Calculated properties

formula	case	theory	remark	standard reduction potential vs SHE [V]
the aqueous half-reaction [Cu(C7H6N2)(H2O)5]²⁺ + e⁻ ⇌ [Cu(C7H6N2)(H2O)2]⁺ + 3 H2O	ligand, in any protonation state: benzimidazole	LC-ωPBE-D3(BJ)/SMD//B3LYP-D4 with no outer waters and a literature proton hydration energy	the same calculation in ωB97M-V/SMD missed its lab check; the method's mean absolute error on like measurements is 0.44 V	0.95